Computed values

gas-phase dissociative ionization e⁻ + Zr(NMe2)(OH)2 → Zr(OH)2 + NMe2⁺ + 2 e⁻
functional: r2SCAN-D4//ωB97X-D3(BJ)
remark: not checked against measurements; a ground state's spin is unsure; the ion is taken intact, though it has a lower isomer
0 K thermochemical limit for the reaction: 12.48 eV

gas-phase dissociative electron attachment e⁻ + GeMe3(OMe) → GeMe2(OMe) + CH3⁻
functional: B2GP-PLYP-D3(BJ)//ωB97X-D3(BJ)
remark: not checked against measurements
0 K thermochemical limit for the reaction: 3.42 eV

the gas-phase dissociative electron attachment e⁻ + Ni(OH)(Me-amd) → Ni(OH) + Me-amd⁻, Me-amd: N,N'-dimethylacetamidinato
functional: r2SCAN-D4//ωB97X-D3(BJ)
remark: not checked against measurements
0 K thermochemical limit for the reaction: 2.20 eV

dissociative electron ionisation of an isolated IrH2F2 molecule giving neutral IrHF2, H⁺ and 2 outgoing electrons
functional: r2SCAN-D4//ωB97X-D3(BJ)
remark: not checked against measurements
0 K thermochemical limit for the reaction: 16.15 eV

dissociative attachment process e + IrClBr2 → Br + IrClBr⁻ in the gas phase
functional: CCSD(T)//ωB97X-D3(BJ)
remark: not checked against measurements
0 K thermochemical limit for the reaction: -1.13 eV

gas-phase DEA reaction SnCl2(NH3) + e⁻ → SnCl(NH3) + Cl⁻
functional: ωB97M-V//ωB97X-D3(BJ)
remark: not checked against measurements
0 K thermochemical limit for the reaction: 0.58 eV

gas-phase dissociative ionization e⁻ + BH3(thf) → BH3⁺ + THF + 2 e⁻, thf: tetrahydrofuran
functional: ωB97M-V//ωB97X-D3(BJ)
remark: not checked against measurements
0 K thermochemical limit for the reaction: 12.73 eV

gas-phase ion-pair formation e⁻ + Ga(OMe)3 → Ga(OMe)2⁻ + OCH3⁺ (rearranged) + e⁻
functional: B2GP-PLYP-D3(BJ)//ωB97X-D3(BJ)
remark: not checked against measurements
0 K thermochemical limit for the reaction: 8.79 eV